Computed values

| compound | symmetry | theory | formation energy [eV/atom] |
|---|---|---|---|
| Ba4Cs2Ge6Hf2N17Sc20 | Immm | r2SCAN | -1.59 |
| Ge3Hf2Sb2TeZr | Pnma | r2SCAN+rVV10 | -0.63 |
| Be3H4Te5Zn4 | C2 | r2SCAN+rVV10 | -0.35 |
| Si4Th3 | Immm | r2SCAN | -0.68 |
| Ni2Ga2Ge | P63/mmc | r2SCAN | -0.23 |
| CsSb8Si12Te4Zr12 | Fmmm | r2SCAN+rVV10 | -0.74 |
| ordered Mg0.2Zn0.8O | Pna2_1 | HSE06 | -1.78 |
| ordered In0.2Al0.8N | Cmc2_1 | HSEsol | -1.26 |
| FeN2W | P6_3mc | r2SCAN | -0.39 |
| BaKMoO6Sc | F-43m | r2SCAN | -2.87 |
| B2 AlSc | Pm-3m | r2SCAN | -0.47 |
| CuPdY3 | R3 | revTPSS | -0.39 |